Compound	Symmetry	Method	Result
Rh5CuAl6 intermetallic	Cmmm	PBEsol	density of states within about 0.4 eV of the Fermi level 0.385 states/eV per atom; shear modulus (Hill average) 66.40 GPa; Young's modulus (Hill average) 179.1 GPa; Poisson's ratio (Hill average) 0.348; longitudinal speed of sound in a polycrystal 6.048 km/s; transverse speed of sound in a polycrystal 2.917 km/s
Ag3LaGa2O6	C2/m	r2SCANh+SOC	calculated band gap 2.13 eV